Calculated properties

crystal & symmetry & case & theory & remark & result & observed \\
\hline
AgCdPO4 & I-4 & on the lattice of NaCdPO4 & HSE06 & - & calculated smallest valence-to-conduction band gap at the same k-point 3.615 eV & - \\
HfTi$_2$Ir$_9$ & No. 164 & - & TM & - & density of states within about 0.4 eV of the Fermi energy 0.694 states/eV per atom; mixing energy relative to TiIr$_3$ and HfIr$_3$ in the Pm$\bar{3}$m structure 9.399 meV per atom & - \\
CaGe$_4$O$_9$ & No. 5 & - & LDA & - & ΔH$_f$ -2.19 eV atom⁻¹ & - \\
ordered In$_{0.5}$Ga$_{0.25}$Al$_{0.25}$N & No. 111 & -1% biaxial strain in the (001) plane & GFN1-xTB (tight binding) & - & atomic volume 14.6 Å³/atom & - \\
Ti$_8$PbGe$_3$ & No. 44 & at 5 GPa & r2SCAN & - & a-axis lattice constant 4.517 angstrom; b 10.75 angstrom; lattice parameter c 7.843 angstrom; density 7.046 g/cc; ⟨d$_{NN}$⟩ 2.600 angstrom; d$_{min}$(Ge–first shell) 2.532 angstrom & - \\
AgBO2 & I-42d & - & HSE06+BSE & - & index of refraction at 589 nm (excitons included) 2.122 & - \\
ordered Mg$_{0.25}$Hg$_{0.5}$Zn$_{0.25}$Te & No. 156 & - & PBEsol & - & G$_{VRH}$ 13.94 GPa; isotropic Young's modulus in the Voigt–Reuss–Hill (VRH) scheme 37.60 GPa; elastic stiffness coefficient c$_{11}$ 59.95 GPa; elastic stiffness coefficient c$_{12}$ 33.27 GPa; elastic stiffness coefficient c$_{13}$ 27.81 GPa; elastic stiffness coefficient c$_{33}$ 74.51 GPa & - \\
MoCdInF$_6$ & No. 149 & - & PET-OMat-S (machine-learned potential) & without LO-TO splitting & highest optical phonon frequency at Γ 460 cm⁻¹ & - \\
Y$_2$Pt$_3$PdSi$_2$ & No. 156 & - & PBEsol & - & wavenumber of the lowest-lying optical phonon at the Brillouin zone centre (negative if imaginary) 70.94 cm⁻¹; phonon-limited basal-plane resistivity at 300 K 15.01 uOhm cm; phonon contribution to the c-axis resistivity at 300 K 51.47 uOhm cm; electron-phonon coupling constant λ 0.366; electronic mean free path at T = 300 K 7.704 nm & - \\
Zr3VRu4 & Im-3m & - & r2SCAN & - & total magnetic moment per atom 0.19 Bohr magnetons per atom & - \\
BaNiO3 & P63mc & -3% uniaxial strain along [11-20] & HISS & - & calculated smallest valence-to-conduction band gap at the same k-point 3.530 eV & - \\
ordered Mg$_{0.4}$Cd$_{0.6}$Se$_{0.2}$Te$_{0.8}$ & No. 160 & - & vdW-DF2 & - & CBM effective mass 0.09 m_e & - \\
ordered CaSe$_{0.8}$Te$_{0.2}$ & No. 87 & - & PBEsol & - & ΔH$_f$ -1.95 eV atom⁻¹ & - \\
Ba$_2$PCl & No. 166 & - & rSCAN & - & ΔH$_f$ -1.94 eV atom⁻¹ & - \\
Cu$_2$ZnSiS$_2$Te$_2$ & No. 5 & - & r2SCAN & - & calculated band gap 1.10 eV & - \\
ordered MgMnSn$_{0.75}$Ge$_{0.25}$ & No. 107 & - & r2SCAN & - & density 5.062 g/cc; ⟨d$_{NN}$⟩ 2.749 angstrom; a-axis lattice constant 5.994 angstrom; lattice parameter c 13.62 angstrom; mean interatomic distance between tin and its 4 nearest neighbouring atoms 2.785 angstrom & - \\
ZnO & No. 156 & +1.2% biaxial strain in the (0001) plane & GLLB-SC & - & calculated band gap 2.21 eV & unstrained ZnO (adamantine, P63mc): band gap = 3.3 eV (300 K) \\
Ag2HfZn3 & P4/mmm & on the lattice of Mg2HfZn3 & PBEsol & - & density of states within about 0.2 eV of the Fermi energy 0.442 states/eV per atom; Drude ħω_p (rms average over x, y and z) 5.608 eV; bare in-plane plasma frequency ω$_p$,ab 5.918 eV; unscreened plasma frequency along c 4.928 eV; directionally averaged resistivity–mean free path product 11.16 10⁻¹⁶ Ω m²; (ρλ)_ab 9.751 10⁻¹⁶ Ω m² & - \\
Ca$_4$SeSF$_4$ & No. 12 & - & HSE06 & - & calculated band gap 4.21 eV & - \\
ordered Si$_{0.5}$Ge$_{0.125}$Sn$_{0.375}$ & No. 25 & at 2 GPa & rev-vdW-DF2 & - & atomic volume 25.2 Å³/atom & - \\
In$_3$AlN$_3$As & No. 8 & - & PBEsol & without LO-TO splitting & highest optical phonon frequency at Γ 635 cm⁻¹ & - \\
SrNiRuGe$_2$ & No. 119 & - & PBEsol & without LO-TO splitting & highest optical phonon frequency at Γ 286 cm⁻¹ & - \\
ordered Hf$_{0.5}$Ti$_{1.5}$CN & No. 47 & - & r2SCAN & - & density of states within about 0.2 eV of the Fermi energy 0.276 states/eV per atom & - \\
Mn2Ga2Ge & P-3m1 & - & r2SCAN+rVV10 & - & ΔH$_f$ -0.12 eV atom⁻¹ & - \\